DFT-HSE06 run on NbMoSi2C4 (space group P3m1), antimony at the silicon position (SbSi) (site 1 of 2), 1/8 substitution (remark: doubtful: the cell isn't fully relaxed) finished: substitutional energy = 2.73 eV
SevenNet-l3i5 (machine-learned potential) run on In6P2AsSb3 (space group Pm), tellurium at the antimony position (TeSb) (site 3 of 3), 1/6 substitution finished: substitutional energy = -0.29 eV
DFT-PBEsol run on LiC2HO2 (space group P-1), nitrogen at the oxygen position (NO) (site 2 of 2), 1/16 substitution (remark: doubtful: the cell isn't fully relaxed) finished: substitutional energy = 4.45 eV
DFT (LDA) run on scheelite-type YVO4, gold at the vanadium position (Au_V), 1/4 substitution (remark: doubtful: it includes the strain energy of another functional's geometry) finished: substitutional energy = 12.65 eV
DFT (LDA) run on In2AlP3 (space group Pm), germanium at the aluminum position (GeAl) (site 2 of 2), 1/4 substitution (remark: doubtful: it includes the strain energy of another functional's geometry) finished: substitutional energy = 1.78 eV
DFT-HSE06 run on MgRuRhSi (space group F-43m), germanium at the silicon position (GeSi), 1/8 substitution finished: substitutional energy = 0.68 eV
DFT-r2SCAN run on beta-B3Si, germanium at the boron position (GeB) (site 4 of 4), 1/24 substitution finished: substitutional energy = 3.32 eV
DFT-PBEsol run on MoNi2Si3 (space group R3m), niobium at the molybdenum position (NbMo), 1/4 substitution finished: substitutional energy = -0.87 eV
DFT-r2SCAN run on Ba2Pd4InSn3 (space group C222), zinc at the palladium position (ZnPd) (site 2 of 3), 1/12 substitution finished: substitutional energy = 0.69 eV
DFT-HSE06 run on Hf5Si3 (space group P6_3/mcm), antimony at the silicon position (SbSi), 1/12 substitution finished: substitutional energy = 0.85 eV
PET-OMat-S+D3(BJ) (machine-learned potential) run on Zn2Sn2As3Sb (space group C2), gold at the zinc position (AuZn), 1/8 substitution finished: substitutional energy = 0.81 eV
DFT-HSE06 run on NbVMo6 (space group P4/mmm), Re substituting for Mo (site 2 of 3), 1 in 24 finished: substitutional energy = -0.40 eV
DFT-PBEsol run on CdZn3S3Te (space group Cm), nitrogen at the sulfur position (NS) (site 3 of 3), 1/12 substitution finished: substitutional energy = 2.38 eV
r2SCAN+rVV10+SOC run on In2GaAs2Sb (space group I-4m2), cadmium at the indium position (CdIn), 1/10 substitution (remark: doubtful: it includes the strain energy of another functional's geometry) finished: substitutional energy = 0.65 eV
PBEsol+D3 run on Cd2HgSe3 (space group Imm2), As substituting for Hg, 1 in 5 (remark: doubtful: it includes the strain energy of another functional's geometry) finished: substitutional energy = 1.77 eV
DFT-r2SCAN run on FePd2O6, cobalt at the palladium position (CoPd) in a sheet, 1/8 substitution (remark: doubtful: the cells may be in different spin or electronic states, so their differences needn't come from the stated change) finished: substitutional energy = -3.10 eV
DFT-PBEsol run on Bi2FeAlO6 (space group R-3), cadmium at the iron position (CdFe), 1/4 substitution (remark: not the ground state) finished: substitutional energy = 0.78 eV
PET-OMat-S (machine-learned potential) run on LiCa2NTe (space group P4/mmm), zinc at the lithium position (ZnLi), 1/6 substitution finished: substitutional energy = 0.63 eV
DFT-HSE06 run on Y4ScS4 (space group I4/m), indium at the scandium position (InSc), 1/4 substitution (remark: doubtful: it includes the strain energy of another functional's geometry) finished: substitutional energy = 2.05 eV
DFT-PBEsol run on Pb3Cd3S4Se2 (space group Cm), In substituting for Cd (next to 4 S), 1 in 9 finished: substitutional energy = 0.55 eV
r2SCAN+D3(BJ) run on Ag2HgSiSSe3 (space group Cm), bromine at the sulfur position (BrS), 1/4 substitution finished: substitutional energy = 0.65 eV
SevenNet-l3i5 (machine-learned potential) run on Mg2GaAl3O8 (space group R3m), N substituting for O (next to 3 Al and 1 Mg), 1 in 32 finished: substitutional energy = 5.97 eV
DFT-r2SCAN run on pyrochlore Y2V2O7, scandium at the vanadium position (Sc_V), 1/8 substitution finished: substitutional energy = -2.22 eV
DFT-r2SCAN run on Pt2Cu (space group P3m1), Au substituting for Cu (next to 3 Cu and 9 Pt), 1 in 12 finished: substitutional energy = 0.39 eV